Within RPBE//rev-vdW-DF2, the reaction COH* → CO* + H* on Hf/N-terminated HfN(100) (remark: not checked against measurements) is found to have an energy of reaction with all species adsorbed separately of -1.86 eV. Within rev-vdW-DF2, the reaction cyclo[CH2CH2CH2CH2CH2]* → cyclo[CH2CH2CH2CH2CH]* + H* on Si-terminated Mo5Si3(110) (remark: not checked against measurements) is found to have an energy of reaction with all species adsorbed separately of -0.23 eV. The reaction GaCl3(g) + NH2* → NH(GaCl2)* + HCl(g) (exchange with a surface group; the two bonds swap partners) at a surface Al atom on otherwise H-covered AlN(0001) (H on three top atoms in four, a neighbouring Al bears H, 1.00 nm² cell) was studied in r2SCAN+rVV10 (remark: not checked against measurements; the surface rearranged as it relaxed), where its energy change on going from the separated reactants to the separated products equals -0.65 eV. Within r2SCAN+rVV10//rev-vdW-DF2, the reaction Si2H6* → 2 SiH3* on Si-terminated tetragonal MoSi2(112) precovered with 3.6 (Cp) per nm² (1.65 nm² cell) (remark: not checked against measurements; the layer rearranges into a higher form than its reference, and a lower one may exist; the search may have missed a lower arrangement of the layer) is found to have an energy of reaction with all species adsorbed separately of -0.59 eV. Within rev-vdW-DF2, the reaction CuO(Cp)* → CuO* + (Cp)* on Cu(111) (remark: this method puts whole depositions too far uphill) is found to have an energy of reaction with all species adsorbed separately of 0.33 eV. *AlO → *Al + *O on the mixed Al/Ru-terminated RuAl(110) surface was studied in rev-vdW-DF2 (remark: this method puts whole depositions too far uphill), where its energy of reaction with all species adsorbed separately equals -0.08 eV. Within r2SCAN+rVV10//rev-vdW-DF2, the reaction NHN* → N2* + H* on Pt(111) (remark: not checked against measurements) is found to have an energy of reaction with all species adsorbed separately of -1.05 eV. Within r2SCAN on r2SCAN+rVV10 geometries, the reaction Ge-Ge + CH3OH → Ge-OCH3 + H-Ge of one molecule with one Ge-Ge bond in GeSe glass (at one 2.52 Å bond picked for a low transition state and for a low product, with the attacked Ge bonded to 3 Se and 1 Ge, and the leaving Ge to 2 Se and 2 Ge at angles of 96°, 102° and 140° to the bond) (remark: the same calculation in r2SCAN+rVV10 missed its lab check on reaction energies; a learned potential made the glass) is found to have an energy of reaction from the separated gas molecule and glass, negative when energetically favored of 0.99 eV. the reaction CH3OH* → CH2OH* + H* on Ir(111) precovered with 2.9 CH2CHCH2 per nm² (1.03 nm² cell) was studied in RPBE//rev-vdW-DF2 (remark: not checked against measurements), where its energy of reaction with all species adsorbed separately equals 0.65 eV. Within rev-vdW-DF2, the reaction Ti(NH2)Cp2* → TiCp2* + NH2* on N/Ti-terminated TiN(100) (remark: this method puts whole depositions too far uphill) is found to have an energy of reaction with all species adsorbed separately of 1.34 eV. HCOOH* → HCO* + OH* on CO/Mo(110) (CO precoverage = 10.7 nm⁻²) (1.12 nm² cell) was studied in r2SCAN+rVV10//rev-vdW-DF2 (remark: not checked against measurements), where its energy of reaction with all species adsorbed separately equals -1.30 eV. Within r2SCAN+rVV10//rev-vdW-DF2, the reaction Al(N(CH3)2)3Cl* → Al(N(CH3)2)3* + Cl* on Al/Cu-terminated θ-CuAl2(101) (remark: this method puts whole depositions too far uphill; the surface itself rearranges) is found to have an energy of reaction with all species adsorbed separately of -0.11 eV. Within RPBE//rev-vdW-DF2, the reaction SiF* + H* → HF* + Si* on Rh(100) (remark: not checked against measurements) is found to have an energy of reaction with all species adsorbed separately of 1.78 eV. the dissociation of adsorbed N2H4 into adsorbed NH2NH and H on CO-precovered Ru(0001) (9.8 CO per nm²) (1.02 nm² cell) was studied in RPBE//rev-vdW-DF2 (remark: not checked against measurements), where its energy of reaction with all species adsorbed separately equals -0.33 eV. C–SiCl bond scission in cyclo[C(CH3)(SiCl)CHCHCHCH]* giving (MeCp)* + SiCl* on Si-terminated HfSi(210) (lattice axes b < c < a) was studied in RPBE//rev-vdW-DF2 (remark: not checked against measurements), where its energy of reaction with all species adsorbed separately equals -0.31 eV. dissociation of adsorbed CH2CHC into CHCHC* and H* on Al-terminated ZrAl3(110) (D0₂₃ structure) was studied in optB88-vdW//rev-vdW-DF2 (remark: not checked against measurements), where its energy of reaction with all species adsorbed separately equals 0.13 eV. The reaction O-InMe2* + O3 → O-InMe(OOOMe)* (oxidant's insertion; following O-H* + InMe3 → O-InMe2* + CH4; the grafted In is bonded to one O and one OH of the surface) on hydroxylated bixbyite In2O3(111) (3.4 bridging OH nm⁻²) (1.78 nm² cell) was studied in r2SCAN+rVV10 (remark: not checked against measurements), where its energy of reaction, from isolated reactants to product equals -3.12 eV. H elimination, SiH3N(C(CH3)(NCH3))(CH3)* → SiH2N(C(CH3)(NCH3))(CH3)* + H*, on Ni/Si-terminated NiSi(010) (b < a < c axis convention) was studied in rev-vdW-DF2 (remark: not checked against measurements), where its energy of reaction with all species adsorbed separately equals -0.87 eV. Within PBE0-D3(BJ) on r2SCAN+rVV10 geometries, the reaction Si-C + H2S → Si-SH + H-C of one molecule with one Si-C bond in hydrogenated amorphous SiC with 42 atomic percent hydrogen (simulated as Si40C44H60) (at one 1.9 Å bond picked as typical, with the attacked Si bonded to 4 C, and the leaving C to 2 H and 2 Si at angles of 106°, 108° and 109° to the bond) (remark: the same calculation in r2SCAN+rVV10 missed its lab check on reaction energies; the glass is a bond-switching model) is found to have an energy of reaction from the separated gas molecule and glass, negative when energetically favored of 2.04 eV. Within rev-vdW-DF2//r2SCAN+rVV10, the reaction Zn-O-H* + SiCl4 → Zn-O-SiCl3* + HCl (next cycle's ligand exchange; following O-H* + ZnMe2 → O-ZnMe* + CH4 and then O-ZnMe* + H2O → O-Zn(OH)* + CH4; the grafted Zn is bonded to one O and one OH of the surface) on α-cristobalite SiO2(101) with a single-silanol density of 4.9 nm⁻² (1.63 nm² cell) (remark: not checked against measurements; other bonds change too) is found to have a final-state energy with the by-product desorbed, referenced to the isolated reactants of -0.53 eV, a pre-desorption reaction energy E_rxn (vs. separated reactants) of -0.70 eV and a gaseous product desorption energy of 0.17 eV. Within r2SCAN+rVV10, the reaction SnCl3* → SnCl2* + Cl* (decomposition of an adsorbed fragment; the group's Cl moves to a surface Si atom that is three or more bonds from its site, and its Sn atom bonds to a surface Si atom that is three or more bonds from its site) at neighbouring atoms of two dimers in one row (Si-SnCl3 and Si-Cl) on otherwise pristine Si(001)(2×1) (2.36 nm² cell) (remark: not checked against measurements; a state with two lone dangling bonds may have a lower, spin-polarized form; the surface rearranged as it relaxed) is found to have a ΔE_rxn (product minus reactant energy) of -0.10 eV. Within PBE0-D3(BJ) on r2SCAN+rVV10 geometries, the reaction Mg-O + HF → Mg-F + H-O of one molecule with one Mg-O bond in MgAl2O4 glass (at one 2.12 Å bond picked for a low product, with the attacked Mg bonded to 5 O, and the leaving O to 1 Al and 3 Mg at angles of 83°, 88° and 128° to the bond) (remark: the same calculation in r2SCAN+rVV10 missed its lab check on reaction energies; a learned potential made the glass; other bonds change too; the search is unsure in glasses with a metal; the molecule falls apart with no barrier; the attacked bond doesn't fully break; includes a lasting rearrangement of the glass) is found to have an energy of reaction from the separated gas molecule and glass, negative when energetically favored of -1.73 eV. Within r2SCAN+rVV10, the reaction W-O + H2S → W-SH + H-O of one molecule with one W-O bond in WO3 glass (at one 1.7 Å bond picked for a low product, with the attacked W bonded to 4 O, and the leaving O to 1 W) (remark: this method missed its lab check on reaction energies; a learned potential made the glass; its cells are open ones, with large voids; the search is unsure in glasses with a metal; the attacked bond doesn't fully break) is found to have an energy of reaction from the separated gas molecule and glass, negative when energetically favored of -0.96 eV. Within optB88-vdW//rev-vdW-DF2, the reaction AlCl* → Al* + Cl* on Al/Rh-terminated RhAl(110) precovered with 4.9 AlCl per nm² (1.01 nm² cell) (remark: this method puts whole depositions too far uphill; an adsorbed state may be short-lived) is found to have an energy of reaction with all species adsorbed separately of 1.38 eV.